tetragonal CaPbTe2 (#123) was studied in optB88-vdW, where its E_form equals -1.14 eV/atom.
tetragonal MoRh6Sn (#123) was studied in TPSS (remark: doubtful: it includes the strain energy of another functional's geometry), where its E_form equals -0.31 eV/atom.